A complex of a B-on-Si substitution and a Mg-on-Si substitution in 4H-carborundum (both on k sites of Si, spin moment 3 μB in charge state 0 and 2 μB in charge state -1, metastable in charge state -1) was studied in r2SCAN (remark: the spin is unsure; such values missed their lab check), where its emission FWHM at 0 K for electron capture in charge state 0 equals 0.28 eV.
Within LDA on r2SCAN+rVV10 geometries, a short-circuited TiN(111)/Hf0.5Zr0.5O2(001)/TiN(111) capacitor with a polar Pca2_1 film and N-terminated electrodes (single-domain ordered-alloy slab with 10 cation planes, rock-salt-structured TiN strained to match it, abrupt contacts, P = 0 for cubic fluorite) (remark: not checked against measurements; an electrode reconstructed) is found to have a normal component of the electric field within the film (negative if directed against the polarisation) of 6.8 MV/cm.
Within PBEsol ΔSCF on r2SCAN+rVV10 geometries, a Zr atom (in C6H18N3Zr; bonded to 3 N, and to 2 O of the surface) of the adsorbed product of the step O-H* + Zr(NMe2)4 → O-Zr(NMe2)3* + HNMe2 on hydroxylated monoclinic HfO2(-111), with 2.3 terminal OH, 2.3 bridging OH and 2.3 H2O per nm² (coverage 0.76 per nm²) (remark: its lab check passed, but had no case like this; its calibration, in a metal, may not carry over; the product may have lower forms; less sure for a transition metal in a compound) is found to have a BE(Zr 3d5/2) relative to E_vac of the surface prior to adsorption (single-line experimental calibration) of 185.58 eV.
Within optB88-vdW//rev-vdW-DF2, CH2CHCH2O(ads) → CH2CHCHO(ads) + H(ads) on the Ni(111) surface (remark: the same calculation in rev-vdW-DF2 missed its lab check) is found to have an Ea from the adsorbed reactant of 0.51 eV.
Within HSE06, a complex of a Ca-on-Al substitution and a Ge-on-Al substitution in α-aluminium oxide (R-3c) (most stable geometry for each charge state) (remark: the supercell may bias an open shell's anisotropy; not checked against measurements) is found to have a minimum principal component of the elastic dipole tensor, charge state +1, Fermi level at the valence band maximum (positive for expansion) of 18.5 eV, a middle eigenvalue of the elastic dipole tensor, charge state +1, EF at the valence band maximum (positive for lattice expansion) of 22.3 eV and a highest principal component of the elastic dipole tensor, P_max (charge state +1, Fermi level at the valence band maximum, positive for expansion of the host) of 25.1 eV.
Within RPBE, Al diffusion in bulk Ir (remark: the same calculation in r2SCAN missed its lab check) is found to have a Q (formation + migration) of 3.85 eV.
Within HISS, an As vacancy near the interface of pseudomorphic Al0.25Ga0.75As on GaAs(001) (6.4 Å into the GaAs from interface 1, at a site bonded to 4 Ga) (remark: one site in one model; the defect moves or rebonds away from this site; not converged with the cell's size; the same calculation in HSE06 missed its lab check) is found to have a Fermi level position above the GaAs VBM where the stable charge state changes between -1 and -3 of 1.04 eV.
Within r2SCAN, a freestanding 0.59 nm thick membrane with (001) surface orientation, made of TaAs (tantalum monoarsenide) (I4_1md) (4 atomic layers thick, inequivalent surfaces, Ta-terminated top covered by an ordered fluorine overlayer at 8.4 atoms nm⁻²) (remark: this method missed its lab check on elements' work functions) is found to have an average work function of the top and bottom surfaces of 5.59 eV.
Within RPBE//rev-vdW-DF2, the reaction SiF2I2* → SiF2I* + I* on Si-terminated hexagonal MoSi2(10-11) is found to have an ETS relative to the gas-phase reactant of 0.78 eV.
Ga on Zr's site next to N on O's site in monoclinic ZrO2 (P21/c) (in its lowest form at each charge) was studied in r2SCAN (remark: not checked against measurements), where its minimum principal component of the elastic dipole tensor, charge state +4, Fermi level at the valence band maximum (positive for expansion) equals -0.9 eV, its middle eigenvalue of the elastic dipole tensor, charge state +4, EF at the valence band maximum (positive for lattice expansion) equals 14.5 eV and its highest principal component of the elastic dipole tensor, P_max (charge state +4, Fermi level at the valence band maximum, positive for expansion of the host) equals 17.1 eV.
An In atom (bonded to 6 O; to 5 O without the defect; 3.80 Å from the defect) at interstitial H (charge +1; as a hydroxyl; nearest metals Zn at 2.3 Å, Zn at 2.4 Å, In at 2.7 Å, Zn at 2.9 Å and In at 2.9 Å) in indium zinc oxide (amorphous, 2 In per 1 Zn) was studied in LAK on r2SCAN geometries (remark: such values missed their lab check, which had only other elements; a learned potential made the glass), where its QCC C_Q for In-115 equals 255 MHz.
the homogeneous gas reaction in which InCl3 and In(CH3)3 swap ligands to yield In(CH3)Cl2 and In(CH3)2Cl was studied in PBE0-D3(BJ)//ωB97X-D3(BJ) (remark: not checked against measurements), where its heat of reaction ΔH at 298 K equals -64.0 kJ mol⁻¹.
Within PBEsol ΔSCF on r2SCAN+rVV10 geometries, a C atom (bonded to 2 H and 2 C; one of 2 alike) of intact adsorbed tricarbonyl(1,3-cyclohexadiene)ruthenium on uncovered (0001) face of cobalt (adsorbed at an areal density of 1.19/nm²) (remark: not checked against measurements; the hole is probably overscreened in this small cell; a charge-transfer final state, so the main line may lie higher) is found to have a core-level C 1s binding-energy shift (relative to C bonded to 2 H and 2 C in gaseous Ru(chd)(CO)3, after adding the adsorbate-free surface's work function) of -0.74 eV.
Within r2SCAN, N on O's site with added H near the interface of amorphous HfO2 on amorphous In3GaZn2O8 (2.6 Å into the amorphous In3GaZn2O8 from interface 1) (remark: one site in one model; a metastable level in HSE06; the glass itself may hold the carrier; the passivant doesn't stay bonded at the defect; a nearby site is lower; a lower state of another sort isn't counted; includes a wider rearrangement of the stack; the same calculation in HSE06 missed its lab check) is found to have a defect level (+5/+4) above EV of a-In3GaZn2O8 of 1.04 eV.
Within HSE06, Ag on Y's site in YAG (Y3Al5O12) (Ia-3d) (remark: this charge state isn't settled) is found to have a r_min(Ag–O), charge state q = +3 of 2.03 angstrom and an off-center distance of the Ag dopant, charge state +3 of 0.44 angstrom.
Within HSE06, C substituting for O, with F added, near the a-HfO2/a-InGaZnO4 interface (0.9 Å deep in a-InGaZnO4, measured from interface 1) (remark: one site in one model; includes a wider rearrangement of the stack; not checked against measurements) is found to have a binding energy Eb referenced to an isolated F atom, positive for a bound state, with the defect charge unchanged at +2 of 2.60 eV, a binding energy Eb referenced to an isolated F atom, positive for a bound state, with the defect charge unchanged at +1 of 4.45 eV and a binding energy Eb referenced to an isolated F atom, positive for a bound state, with the defect charge unchanged at 0 of 2.67 eV.
Within LAK + Landauer transport, Ta substituting for Ti at the (113) twin boundary in C54 TiSi2 (2.79 solute atoms per nm², with a the shortest axis and c the longest) (remark: the same calculation in r2SCAN missed its lab check on pure metals' clean boundaries; the solute hardly binds there; the solute's site lies off the boundary plane; may not be converged) is found to have an impurity-induced excess boundary resistance (resistance × area) of 0.23 fΩ m², an ASR (area-specific resistance) of 1.89 fΩ m², a mean electron reflectivity of 53.3 % and an area-normalized Landauer conductance of 0.2822 ×10¹⁵ S/m².
Within r2SCAN+rVV10, a C atom (in C9H24HfN3; bonded to 3 H and N; 2.5 Å above the adsorbate-free surface's top heavy atom) of the adsorbed product of the step O-H* + Hf(NEtMe)4 → O-Hf(NEtMe)3* + HNEtMe on hydroxylated wurtzite ZnO(10-10), with 3.0 terminal OH, 3.0 bridging OH and 3.0 H2O per nm² (coverage 0.75 per nm²) (remark: the product may have lower forms) is found to have a d(C–H) of 1.10 angstrom and a d(C–N) of 1.45 angstrom.
interstitial Mo in amorphous Na2Si2O5 (q = +2, cell-to-cell mean) was studied in DD-PBE0 on r2SCAN geometries (remark: not checked against measurements; a learned potential made the glass; a lower path may be missing), where its migration barrier over 10 Å from the lowest-energy site equals 2.35 eV.
Within optB88-vdW//rev-vdW-DF2, the reaction Al(Me-amd)Cl2* → AlCl2* + Me-amd* on Al/Cu-terminated θ-CuAl2(101) (Me-amd: N,N'-dimethylacetamidinate) (remark: this method puts whole depositions too far uphill) is found to have an energy of reaction with all species adsorbed separately of 0.47 eV.
Within LAK ΔSCF on r2SCAN geometries, a Ga atom (with a share of the trapped electrons; neighbours O at 1.93, 1.93 and 1.96 Å; nearest metal Zn at 2.38 Å; 4.32 Å from the defect) at interstitial H (charge -1; as a hydroxyl; nearest metals Ga at 2.3 Å, Zn at 2.4 Å, Zn at 2.6 Å, Zn at 2.7 Å and Zn at 2.9 Å) in gallium zinc oxide (amorphous, 1 Ga per 1 Zn) (remark: not checked against measurements; a learned potential made the glass; metals trap two of the electrons; without the cell's charged background, about 0.2 eV higher per unit of positive charge) is found to have a gallium 2p core-level binding energy minus its mean value in the film without defects of -0.51 eV.
the reaction of IrHF5 with H2 to form IrH2F4 and HF in the gas phase was studied in transition-state theory with Eckart tunneling on PW6B95-D3(BJ)//ωB97X-D3(BJ) (remark: the same calculation in ωB97M-V missed its lab check on rates; one step's saddle wasn't found in DFT; needs a change of spin, so may be far slower; a far lower saddle may exist; a path in another spin may be far faster; strong spin-orbit coupling is left out), where its log10 reaction rate constant at 100 °C in the infinite-pressure limit (spin-doublet route, k in cm³ molecule⁻¹ s⁻¹) equals -31.2, its log10 reaction rate constant at 200 °C in the infinite-pressure limit (spin-doublet route, k in cm³ molecule⁻¹ s⁻¹) equals -27.3, its log10 reaction rate constant at 300 °C in the infinite-pressure limit (spin-doublet route, k in cm³ molecule⁻¹ s⁻¹) equals -24.6 and its log10 reaction rate constant at 400 °C in the infinite-pressure limit (spin-doublet route, k in cm³ molecule⁻¹ s⁻¹) equals -22.6.
Within r2SCAN on HSE06 geometries, a complex of a N-on-O substitution and a Zr-on-La substitution in hexagonal lanthanum(III) oxide (P-3m1) (charge +1, spin 1/2, on the O site with 6 La at a mean 2.73 Å, about C1 symmetry, nucleus: O with 4 La at 2.36 to 2.50 Å, 4.87 Å from the atom with the most spin) (remark: this charge is never the stable one; in a test radical the isotropic part was over 25% off the all-electron value) is found to have an a_iso(¹⁷O) of -5.65 MHz and a ¹⁷O dipolar hyperfine coupling T (A∥ = a_iso + 2T) of -2.54 MHz.
Within CCSD(T)//ωB97X-D3(BJ), the bimolecular gas-phase addition step BCl3 + WOF4 → W(BCl2O)ClF4 (remark: not checked against measurements; its basis overbinds saddles with such heavy atoms, so the barrier is probably too low) is found to have an enthalpic barrier at 298 K from infinitely separated reactants along the singlet reaction path of 53.3 kJ mol⁻¹.